A surface Hf atom (bonded to 6 O, and to Cl of the adsorbate; 3.1 Å below the adsorbate-free surface's top heavy atom) beside intact adsorbed SiCl4 on am-HfO2 with a surface OH concentration of 6.7 per nm² (surface coverage 0.84 nm⁻²) was studied in PBEsol ΔSCF on r2SCAN+rVV10 geometries (remark: its lab check passed, but had no case like this; one small patch, and a learned potential made the glass; at best metastable, as a reacted form is lower; less sure for a transition metal in a compound), where its Hf 4f7/2 CLS relative to the substrate component equals 0.51 eV. A Hf atom (bonded to 4 I, and to 2 O of the surface) of intact adsorbed HfI4 on am-SiO2 with a surface concentration of 4.1 Si-CH3 moieties per nm² (surface coverage 0.69 nm⁻²) was studied in HSE06 ΔSCF on r2SCAN+rVV10 geometries (remark: not checked against measurements; one small patch, and a learned potential made the glass; at best metastable, as a reacted form is lower; less sure for a transition metal in a compound), where its Hf 4f7/2 CLS relative to Hf coordinated to 4 I in an isolated HfI4 molecule equals -1.48 eV.